[PBEsol+DMFT] IrCu2Ni [I4/mmm], -0.8% biaxial strain in the (100) plane: theoretical band gap = 0.00 eV
[PET-OMat-S+D3(BJ) (machine-learned potential)] LiVPtCd [F-43m]: lowest optical phonon at the zone centre (negative if imaginary) = 176.1 cm⁻¹